PBE predicts that the (010) surface plane of GeN4Si2 in P21/m, monoclinic (7.5 Å film) has an electron affinity χ of 4.87 eV.

PBE gives a P dopant on a S site in zinc thiochromite (ZnCr2S4) in I41/amd, tetragonal (1 in 16) a cell parameter a of 7.096 Å, a length of lattice vector c of 9.996 Å, an average bond length at the dopant site (4 nearest neighbors) of 2.367 Å and a change in average atomic volume of -0.399 %.

LDA predicts that AlCo2Cu2 in Imm2, orthorhombic has a magnetic moment of 0.49 μB per atom.

bond-order (force field) predicts that CdTe3Zn2 in I-4m2, tetragonal has a V/N of 29.5 Å3/atom.